According to r2SCAN+rVV10, CsAuH3 in P42/mnm has a D<sub>calc</sub> of 6.24 g/cm3 and an E<sub>coh</sub> of 2.58 eV per atom.
According to r2SCAN, tetragonal ZnRh<sub>2</sub>Co in I-4m2, #119 has a D<sub>calc</sub> of 10.39 g/cm3, a decomposition energy (negative if stable) of 134 meV per atom, an E<sub>coh</sub> of 4.36 eV per atom and a total density of states (TDOS) at E<sub>F</sub> of 0.74 per eV per atom.
At the PBEsol with the coupling to phonons level, cubic AlRu<sub>2</sub>Si in Fm-3m, #225 shows a linear specific heat coefficient of 5.64 mJ/(mol K²).
At the r2SCAN level, orthorhombic Al<sub>2</sub>Li<sub>2</sub>Si in Fdd2, #43 shows a formation energy from the elements of 0.0 eV per atom.
According to HSE06, Si4O5(PO4)2 in P-1 has a computed min. direct gap of 7.46 eV.
At the r2SCAN level, orthorhombic IrOsPrB<sub>2</sub> in Fdd2, #43 (remark: 4f moments left out) shows a net magnetization of 0.0 μB per atom.
At the r2SCAN level, tetragonal ReTaO<sub>6</sub> in P4, #75 shows a net magnetization of 0.0 μB per atom.
According to anisotropic Eliashberg theory in PBEsol, NaCuH3 in Pm-3m has a critical temperature within the anisotropic Migdal–Eliashberg formalism of 3.5 K.